Computed values

[DFT-LDA] La3PdAl3Si2 [P-62m]: density of states N(E) averaged over approximately EF ± 0.2 eV = 0.496 states/eV per atom
[r2SCAN+D3(BJ)-ATM] Pd3W [I4/mmm], at 2.5 GPa: density of states N(E) averaged over approximately EF ± 0.2 eV = 0.605 states/eV per atom, Fermi-surface average of vF = 4.244 10⁵ m/s
[r2SCAN meta-GGA] Ni3S [Cmcm]: density of states N(E) averaged over approximately EF ± 0.2 eV = 0.815 states/eV per atom, arithmetic mean of the Voigt and Reuss shear moduli = 56.45 GPa, aggregate Young's modulus Y (VRH) = 150.2 GPa, ν_VRH = 0.331, longitudinal sound velocity vl (polycrystalline) = 5.483 km s⁻¹, polycrystalline shear wave velocity = 2.758 km s⁻¹
[r2SCAN meta-GGA] LiNbCu4 [F-43m]: density of states N(E) averaged over approximately EF ± 0.2 eV = 0.651 states/eV per atom
[r2SCAN meta-GGA] WTi2Ge2Si4 [C222]: density of states N(E) averaged over approximately EF ± 0.2 eV = 0.270 states/eV per atom
[revTPSS] ZrTiV2Si2 [P4mm]: density of states N(E) averaged over approximately EF ± 0.2 eV = 0.503 states/eV per atom
[BLYP] AgIn [P21/m]: density of states N(E) averaged over approximately EF ± 0.2 eV = 0.306 states/eV per atom, Fermi-surface average of vF = 10.68 10⁵ m/s, direction-averaged ωp = 7.653 eV, ⟨ρλ⟩ (orientational average) = 10.39 10⁻¹⁶ Ω m²
[DFT (PBEsol)] AlCuIr2 [P4mm]: density of states N(E) averaged over approximately EF ± 0.2 eV = 0.762 states/eV per atom, Fermi-surface average of vF = 3.461 10⁵ m/s, arithmetic mean of the Voigt and Reuss shear moduli = 101.0 GPa, aggregate Young's modulus Y (VRH) = 266.5 GPa, stiffness matrix element C11 = 349.6 GPa, stiffness matrix element C12 = 181.3 GPa
[r2SCAN+SOC] Ga2Mn2La [I4/mmm] (remark: not the ground state): density of states N(E) averaged over approximately EF ± 0.2 eV = 0.603 states/eV per atom, maximum local spin moment = 3.928 μB, maximum absolute local orbital moment = 0.003 μB
[mBEEF] Mg3Ca [P6_3/mmc]: density of states N(E) averaged over approximately EF ± 0.2 eV = 0.477 states/eV per atom
[OFR2] hexagonal SnPt: density of states N(E) averaged over approximately EF ± 0.2 eV = 0.365 states/eV per atom, Fermi-surface average of vF = 9.700 10⁵ m/s
[DFT-LDA] Ru7Cu [Fm-3m] (remark: doubtful): density of states N(E) averaged over approximately EF ± 0.2 eV = 1.387 states/eV per atom
[optB88-vdW] Cu3Au-type Ir3Nb, +3% uniaxial strain along [111]: density of states N(E) averaged over approximately EF ± 0.2 eV = 0.436 states/eV per atom, Fermi-surface average of vF = 5.930 10⁵ m/s, E(ε) − E(0) = 23.07 meV per atom, tension-positive uniaxial stress = 15.95 GPa
[DFT (PBEsol)] HfIrCu [Cmcm], -2.25% biaxial strain in the (010) plane: density of states N(E) averaged over approximately EF ± 0.2 eV = 0.517 states/eV per atom, E(ε) − E(0) = 15.52 meV per atom, half-trace of the in-plane stress tensor (compression negative) = -7.238 GPa
[HSE06 hybrid DFT] Mo4HfSc [F-43m], at 5 GPa: density of states N(E) averaged over approximately EF ± 0.2 eV = 0.575 states/eV per atom
[DFT (PBEsol)] ZrAg [P-3m1]: density of states N(E) averaged over approximately EF ± 0.2 eV = 0.884 states/eV per atom, direction-averaged ωp = 4.520 eV, ab-plane unscreened plasma frequency = 4.795 eV, free-carrier plasma energy in the c direction = 3.913 eV, ⟨ρλ⟩ (orientational average) = 11.52 10⁻¹⁶ Ω m², basal-plane resistivity scaling figure of merit (ρ0λ) = 9.968 10⁻¹⁶ Ω m²